Computed values

Calculations on Ba2CaSiO5 (P-42m) with DFT (r2SCAN) (remark: doubtful: the cell and its end members may not have kept one structure) yield a ΔE_mix vs. P-43m Ba3SiO5 and P-43m Ca3SiO5 of 61.47 meV per atom.
With MACE-MPA-0 (machine-learned potential), we obtain for rhombohedral BaAu2Ni (No. 166) an E_form of -0.34 eV atom⁻¹.